DFT results

With r2SCAN, we obtain for the (100) surface of LuB2C [Pbam] (13.3 Å film) a surface energy per unit area of 2.8 J/m^2.